We ran r²SCAN on CaY2Co (C2/m) and found that its Bader partial charge averaged over Ca sites is 0.97 e, its Bader partial charge averaged over Y sites is 0.63 e and its Bader partial charge averaged over Co sites is -2.22 e.
We ran r2SCAN+rVV10 on C15H11AgCl3N5O3 (P-1) and found that its Bader partial charge averaged over Ag sites is 0.66 e, its Bader partial charge averaged over C sites is 0.16 e, its Bader partial charge averaged over O sites is -0.58 e, its Bader partial charge averaged over N sites is -0.40 e, its Bader partial charge averaged over H sites is 0.12 e and its Bader partial charge averaged over Cl sites is -0.19 e.
We ran r2SCAN+rVV10 on C16H20Cl2FeMnN6O2 (P-1) and found that its Bader partial charge averaged over Mn sites is 1.51 e, its Bader partial charge averaged over Fe sites is 0.81 e, its Bader partial charge averaged over C sites is 0.22 e, its Bader partial charge averaged over O sites is -1.26 e, its Bader partial charge averaged over N sites is -1.00 e and its Bader partial charge averaged over H sites is 0.21 e.
We ran r²SCAN on EuNi4B (P6/mmm) and found that its Bader partial charge averaged over Eu sites is 1.31 e, its Bader partial charge averaged over Ni sites is -0.25 e and its Bader partial charge averaged over B sites is -0.31 e.
When FePt8Cu2 (C2/m) is calculated with r²SCAN, the Bader partial charge averaged over Fe sites is 1.04 e, the Bader partial charge averaged over Pt sites is -0.24 e and the Bader partial charge averaged over Cu sites is 0.42 e.
When C11H14N4O9Zn (P-1) is calculated with r2SCAN+rVV10, the Bader partial charge averaged over Zn sites is 1.36 e, the Bader partial charge averaged over C sites is 0.71 e, the Bader partial charge averaged over O sites is -1.26 e, the Bader partial charge averaged over N sites is -1.09 e and the Bader partial charge averaged over H sites is 0.47 e.
When CdV2(P2O7)2 (P-1) is calculated with r2SCAN+U, the Bader partial charge averaged over Cd sites is 1.46 e, the Bader partial charge averaged over V sites is 2.07 e, the Bader partial charge averaged over P sites is 3.90 e and the Bader partial charge averaged over O sites is -1.51 e.
We ran r2SCAN+rVV10 on KInAs (C2/m) and found that its Bader partial charge averaged over K sites is 0.77 e, its Bader partial charge averaged over In sites is 0.42 e and its Bader partial charge averaged over As sites is -1.19 e.
We ran r²SCAN on CaCu3Al2 (Cmcm) and found that its Bader partial charge averaged over Ca sites is 1.42 e, its Bader partial charge averaged over Cu sites is -1.36 e and its Bader partial charge averaged over Al sites is 1.33 e.
We ran r2SCAN+rVV10 on Rb2MgBrCl3 (Immm) and found that its Bader partial charge averaged over Rb sites is 0.87 e, its Bader partial charge averaged over Mg sites is 1.74 e, its Bader partial charge averaged over Br sites is -0.85 e and its Bader partial charge averaged over Cl sites is -0.88 e.
When Ba2PtZn (R3m) is calculated with r2SCAN+rVV10, the Bader partial charge averaged over Ba sites is 0.82 e, the Bader partial charge averaged over Pt sites is -1.55 e and the Bader partial charge averaged over Zn sites is -0.09 e.
When CsMgCrCl6 (P312) is calculated with r2SCAN+U+rVV10, the Bader partial charge averaged over Cs sites is 0.90 e, the Bader partial charge averaged over Mg sites is 1.74 e, the Bader partial charge averaged over Cr sites is 1.68 e and the Bader partial charge averaged over Cl sites is -0.72 e.
When NaTi2O4 (Pnma) is calculated with r2SCAN+U, the Bader partial charge averaged over Na sites is 0.88 e, the Bader partial charge averaged over Ti sites is 2.22 e and the Bader partial charge averaged over O sites is -1.33 e.
When NaFeAs (P4/nmm) is calculated with r²SCAN, the Bader partial charge averaged over Na sites is 0.82 e, the Bader partial charge averaged over Fe sites is 0.50 e and the Bader partial charge averaged over As sites is -1.32 e.
We ran r²SCAN on GaCr3VSe8 (R3m) and found that its Bader partial charge averaged over Ga sites is 1.07 e, its Bader partial charge averaged over Cr sites is 1.25 e, its Bader partial charge averaged over V sites is 1.41 e and its Bader partial charge averaged over Se sites is -0.78 e.
When ScRh3 (I4/mmm) is calculated with r²SCAN, the Bader partial charge averaged over Sc sites is 1.60 e and the Bader partial charge averaged over Rh sites is -0.53 e.